With transition-state theory on HSE06-D3(BJ)//r2SCAN+rVV10, we obtain for the reaction GeH4(g) → GeH3* + H* (dissociative adsorption) at two top atoms that surface each other across a trough (bare Si and bare Si) on otherwise H-passivated Si(110) surface (surface supercell of 1.25 nm²) (remark: r2SCAN+rVV10 missed its lab check on barriers; a barrierless path may exist; the saddle may be that of another motion) a log10 of the gas-surface reaction rate in s⁻¹ per free site at a reactant gas pressure of 1 Torr and 400 °C of 3.7, a log10 of the gas-surface reaction rate in s⁻¹ per free site at a reactant gas pressure of 1 Torr and 600 °C of 3.5, a log10 of the gas-surface reaction rate in s⁻¹ per free site at a reactant gas pressure of 1 Torr and 800 °C of 3.5 and a log10 of the gas-surface reaction rate in s⁻¹ per free site at a reactant gas pressure of 1 Torr and 1000 °C of 3.4. With transition-state theory on HSE06-D3(BJ)//r2SCAN+rVV10 with a ωB97M-V cluster correction, we obtain for the etch step (*O)3Si(CF3) + HF(g) → (*O)2SiF(CF3) + *OH (HF breaking the Si-O back bond) on (101) surface of α-cristobalite SiO<sub>2</sub> with a single-silanol density of 4.9 nm⁻² (in-plane cell area of 1.63 nm²) (remark: r2SCAN+rVV10 missed its lab check on barriers) a log₁₀[r(1 Torr, 25 °C)/s⁻¹] for reaction from the gas phase (r per free site) of -14.9, a log₁₀[r(1 Torr, 250 °C)/s⁻¹] for reaction from the gas phase (r per free site) of -7.5, a log₁₀[r(1 Torr, 600 °C)/s⁻¹] for reaction from the gas phase (r per free site) of -3.5, a decadic logarithm of the barrier-crossing rate constant in s⁻¹ from the adsorbed state at 25 °C of -12.3, a decadic logarithm of the barrier-crossing rate constant in s⁻¹ from the adsorbed state at 250 °C of -1.8 and a decadic logarithm of the barrier-crossing rate constant in s⁻¹ from the adsorbed state at 600 °C of 3.8. With transition-state theory on r2SCAN+rVV10, we obtain for the reaction SbH3(g) → SbH2* + H* (dissociative adsorption; SbH2 goes to the Ge atom and H to the Si atom) at the two atoms of one dimer (bare Si and bare Ge) on H/Si(001)-(2×1), H-covered everywhere but the reaction site (surface supercell of 2.36 nm²) (remark: this method missed its lab check on barriers) a log10 of the gas-surface reaction rate in s⁻¹ per free site at a reactant gas pressure of 1 Torr and 600 °C of 4.3, a log10 of the gas-surface reaction rate in s⁻¹ per free site at a reactant gas pressure of 1 Torr and 800 °C of 3.9, a log10 of the gas-surface reaction rate in s⁻¹ per free site at a reactant gas pressure of 1 Torr and 1000 °C of 3.7, a log k (base 10, s⁻¹) referenced to the adsorbed state, T = 400 °C of 9.8, a log k (base 10, s⁻¹) referenced to the adsorbed state, T = 600 °C of 10.3 and a log k (base 10, s⁻¹) referenced to the adsorbed state, T = 800 °C of 10.6. Calculations on the etch step (*Ge)2(*GeH)Ge(OH) + HCl(g) → (*Ge)2(*GeH)GeCl + H2O(g) (HCl replacing OH) on Ge(100)-(2×1), with one OH and one H on each dimer, and every OH on the same side of the row (at the Ge that starts bonded to O at 1.80, Ge at 2.44, Ge at 2.45 and Ge at 2.52 Å, whose 1.80 Å bond breaks, 1.28 nm² cell) with transition-state theory on HSE06-D3(BJ)//r2SCAN+rVV10 (remark: r2SCAN+rVV10 missed its lab check on barriers; a higher saddle may lie on the way; the saddle covers only a later part of the step) yield a log₁₀[r(1 Torr, 600 °C)/s⁻¹] for reaction from the gas phase (r per free site) of 4.7, a log10 of the barrier-crossing rate constant in s⁻¹ from the path's initial state at 25 °C of 10.7, a log10 of the barrier-crossing rate constant in s⁻¹ from the path's initial state at 250 °C of 11.6 and a log10 of the barrier-crossing rate constant in s⁻¹ from the path's initial state at 600 °C of 12.2. Calculations on the ligand transfer F* + Zn(CH3)2 → CH3* + ZnF(CH3), which hands CH3 to a top Hf atom (originally bonded to 5 F and 1 O) on amorphous HfO<sub>2</sub> film surface carrying 6.7 fluorine atoms per nm² (cell area 1.19 nm²) with transition-state theory on HSE06-D3(BJ)//r2SCAN+rVV10 (remark: r2SCAN+rVV10 missed its lab check on barriers; a higher saddle may lie on the way; a lower path may exist; one patch of a glass that a learned potential made; the barrier may be largely the molecule's release from another site; the products lie above the transition state; the surface is metastable, as it has a lower form) yield a log10 of the rate of passing over the activation barrier in s⁻¹ per available site, gas reactant at 1 Torr, 150 °C of -3.4, a log10 of the rate of passing over the activation barrier in s⁻¹ per available site, gas reactant at 1 Torr, 250 °C of -2.5, a log10 of the rate of passing over the activation barrier in s⁻¹ per available site, gas reactant at 1 Torr, 350 °C of -1.8, a common logarithm of the elementary-step rate constant in s⁻¹ at 150 °C, referenced to the adsorbed state of -3.0, a common logarithm of the elementary-step rate constant in s⁻¹ at 250 °C, referenced to the adsorbed state of 0.1 and a common logarithm of the elementary-step rate constant in s⁻¹ at 350 °C, referenced to the adsorbed state of 2.2. Calculations on the etch step (*N)2SiF2 + NH3(g) → (*N)SiF2(NH2) + *NH (NH3 breaking the Si-N back bond; once the site has reacted with 1 HF; the site also has a dative bond to *NH2) on β-Si<sub>3</sub>N<sub>4</sub>(0001) surface with 6.0 NH<sub>2</sub> and 6.0 NH groups per nm² (cell area 1.50 nm²) with transition-state theory on r2SCAN+rVV10 (remark: this method missed its lab check on barriers) yield a log10 of the rate of passing over the activation barrier in s⁻¹ per available site, gas reactant at 1 Torr, 25 °C of -16.8, a log10 of the rate of passing over the activation barrier in s⁻¹ per available site, gas reactant at 1 Torr, 250 °C of -8.9, a log10 of the rate of passing over the activation barrier in s⁻¹ per available site, gas reactant at 1 Torr, 600 °C of -4.6, a common logarithm of the elementary-step rate constant in s⁻¹ at 25 °C, referenced to the adsorbed state of -13.4, a common logarithm of the elementary-step rate constant in s⁻¹ at 250 °C, referenced to the adsorbed state of -2.9 and a common logarithm of the elementary-step rate constant in s⁻¹ at 600 °C, referenced to the adsorbed state of 2.7.